Simulation summary

Within r²SCAN, Co3Si2Ge2 (#8) (remark: doubtful: the cell and its end members may not have kept one structure) is found to have an energy of mixing from Co3Ge4 and Co3Si4 in the C2/m structure of 14.64 meV/atom.